Computed values

* RbMnTe2 in I-4m2, No. 119: DFT (r2SCAN) spin polarisation P of the electric current 100 %, lowest plasma frequency ω_p along any direction 1.51 eV, largest principal plasma frequency 2.45 eV, resistivity scaling figure of merit ρ_0 × λ 44.6 10⁻¹⁶ Ω m², best-axis resistivity scaling figure of merit ρ_0 × λ 35.7 10⁻¹⁶ Ω m², ρ × λ (worst-case axis) 88.9 10⁻¹⁶ Ω m²
* EuCN2 in Pnma: DFT (r2SCAN) heat of formation -0.93 eV atom⁻¹
* Pb3TiO6 in P4bm: DFT-PBEsol calculated band gap 1.09 eV
* AgRhS2 in R-3m, No. 166: hybrid DFT (HSE06) calculated band gap 1.64 eV
* CaGe3HCl5 in P3m1, No. 156: vdW-DF-cx average volume per atom 25.5 Å^3/atom
* TlBiF4 in P2_1/m, No. 11: HSE06 with spin-orbit coupling HSE06 VBM valley splitting 0.000 meV
* LaMgCuP2 in P3m1, No. 156: DFT (r2SCAN) average volume per atom 20.6 Å^3/atom
* perovskite calcium titanate in Pnma, No. 62: DFT (r2SCAN) magnetization M 0.00 Bohr magnetons per atom
* CeZr2O6 in Pca2_1, No. 29: DFT-PBEsol heat of formation -3.48 eV atom⁻¹
* chalcopyrite CaGeN2: r2SCAN+rVV10 calculated density 4.50 g/cm³, energy relative to the most stable decomposition products -141 meV atom⁻¹, cohesive energy 4.83 eV atom⁻¹
* Ca2In3I7 in Immm, No. 71: DFT (r2SCAN) (remark: or more) electron effective mass in the heaviest direction 50 m_e, maximum eigenvalue of the hole effective-mass tensor 50 m_e
* La5B2O2N4 in C2/m, No. 12: r2SCAN+rVV10 magnetization M 0.00 Bohr magnetons per atom
* Sr2SnSiO6 in Fm-3m, No. 225: hybrid DFT (HSE06) calculated direct gap E_g^dir 3.77 eV, calculated density 6.12 g/cm³, energy relative to the most stable decomposition products 152 meV atom⁻¹
* RbNa2Nb3O9 in Pmc2_1, No. 26: r2SCAN+rVV10 average volume per atom 12.6 Å^3/atom
* CuCl in P-3m1, temperature: 600, doping: 21: scattering in proportion to the density of states in r2SCAN with spin-orbit coupling thermoelectric power for 10²¹ holes/cm³ at 600 K assuming a relaxation time inversely proportional to the density of states 249 μV K⁻¹
* Zr7O9F10 in Pbam, No. 55: r2SCAN+rVV10 average volume per atom 13.8 Å^3/atom
* Sn3O2F2 in P-421c: DFT (r2SCAN) calculated E_P at the smallest direct gap 0.13 eV
* Ho2CBi in P6_3/mmc, No. 194: DFT (r2SCAN) (remark: 4f moments left out) magnetization M 0.00 Bohr magnetons per atom
* KNb(BO3)2 in R-3, No. 148: DFT (r2SCAN) calculated density 3.31 g/cm³, energy relative to the most stable decomposition products 20 meV atom⁻¹, cohesive energy 6.35 eV atom⁻¹
* TiFeCo2 in Fm-3m, No. 225: DFT (r2SCAN) maximum local magnetic moment 3.17 Bohr magnetons, spontaneous magnetization 1.35 T, spin polarization ratio at the Fermi energy (absolute value) 56 %, ferromagnetic stabilization energy relative to the lowest competing magnetic order 168 meV per magnetic atom
* CaThNi8B2 in P6/mmm, No. 191: DFT (r2SCAN) hyperbolic bandwidth 0.00 eV, CIE 1976 a,b chroma 9, L* 83, colour coordinate a* -2, b* value 9, minimum principal-axis plasma energy ħω_p,min 2.34 eV
* Mg3Ti5C2O4 in P3m1, No. 156: DFT (r2SCAN) average volume per atom 10.9 Å^3/atom
* LiScCl4 in P2/m: r2SCAN+rVV10 with independent particles and HSE06's gap, at 589 nm refractive-index anisotropy Δn at 589 nm (when below the direct energy gap) 0.100, refractive index n at 589 nm (below the direct band gap) 1.85
* BaNi2S2 in I4/mmm, No. 139: DFT (r2SCAN) planar-surface α_s 67 %, daylight transmittance at a film thickness of 200 nm 0.0 %
* VRuAs in Pnma, No. 62: DFT (r2SCAN) average volume per atom 14.6 Å^3/atom
* TaMoS4 in P3m1, wavelength: 633, thickness: 10: r2SCAN, from the optical spectrum plasma frequency of the conduction electrons 3.31 eV
* cesium metagermanate (Cs2GeO3) in C2/m, No. 12: DFT (r2SCAN) high-frequency dielectric constant 2.88
* La4PSe3 in I4/mmm: r2SCAN+rVV10 average volume per atom 27.9 Å^3/atom
* orthorhombic SiP in Cmc21: an optimally tuned hybrid (PBE-based) calculated lowest direct band gap minus fundamental band gap from the optimally tuned hybrid 0.12 eV, tuned short-range Fock exchange fraction α 21.8 %, position variance ⟨r²⟩ − ⟨r⟩² of the tuning Wannier function 3.02 Å²
* Pt4SiBi2 in P4/nmm: r2SCAN+rVV10 heat of formation -0.42 eV atom⁻¹
* LiBeP in P4/nmm, No. 129: G0W0@r2SCAN (without spin-orbit coupling, for such light atoms) calculated minimum direct band gap (G0W0+SOC) 2.62 eV, calculated energy difference between the lowest direct and fundamental quasiparticle gaps (G₀W₀ including spin–orbit coupling) 0.45 eV
* SrHf(PO4)2 in C2/m, No. 12: DFT (r2SCAN) calculated band gap 5.40 eV